{"formula": "defect chalcopyrite CdAl2Se4", "sg": "I-4, No. 82", "xc": "PET-OMAD-S (machine-learned potential)", "formation energy [eV per atom]": -0.77}
{"formula": "In3Sn", "sg": "I4/mmm, No. 139", "xc": "PET-OMat-S (machine-learned potential)", "formation energy [eV per atom]": -0.01}
{"formula": "Ba2CaN2", "sg": "I4/mmm, No. 139", "xc": "DFT-PBEsol", "formation energy [eV per atom]": -0.37}
{"formula": "Rb2PtSi2", "sg": "P-3m1", "xc": "AM05", "formation energy [eV per atom]": 0.03}
{"formula": "YScCu2", "sg": "Fm-3m, No. 225", "xc": "DFT-PBEsol", "formation energy [eV per atom]": -0.22}
{"formula": "NiWMoAl", "sg": "F-43m, No. 216", "xc": "DFT-r2SCAN", "remark": "doubtful: a missing or small moment may come from starting with too little spin, or none", "formation energy [eV per atom]": 0.07}
{"formula": "YPtAs", "sg": "F-43m, No. 216", "xc": "PET-OMAD-S (machine-learned potential)", "formation energy [eV per atom]": -1.13}
{"formula": "Ti2CAl MAX phase", "sg": "P6_3/mmc, No. 194", "xc": "DFT-PBEsol", "formation energy [eV per atom]": -0.77}
{"formula": "Sn2ZnO3", "sg": "P-3m1, No. 164", "xc": "DFT-r2SCAN", "formation energy [eV per atom]": -0.93}
{"formula": "KSnSb", "sg": "P6_3mc, No. 186", "xc": "DFT-PBEsol", "formation energy [eV per atom]": -0.33}
{"formula": "Li7Mg", "sg": "P-6m2, No. 187", "xc": "PET-OMAD-S (machine-learned potential)", "formation energy [eV per atom]": -0.01}
{"formula": "HfPtSi", "sg": "F-43m, No. 216", "xc": "vdW-DF-cx", "formation energy [eV per atom]": -1.00}
{"formula": "TaSiC2", "sg": "P3m1, No. 156", "xc": "LAK", "remark": "doubtful: it includes the strain energy of another functional's geometry", "formation energy [eV per atom]": 0.05}
{"formula": "Ga4As3Sb", "sg": "P3m1, No. 156", "xc": "DFT (LDA)", "remark": "doubtful: it includes the strain energy of another functional's geometry", "formation energy [eV per atom]": -0.23}
{"formula": "HfZr3N4", "sg": "Pm-3m, No. 221", "xc": "DFT-PBEsol", "formation energy [eV per atom]": -1.97}
{"formula": "Ba4SO3", "sg": "Pm-3m, No. 221", "xc": "DFT-PBE", "remark": "doubtful: it includes the strain energy of another functional's geometry", "formation energy [eV per atom]": -2.20}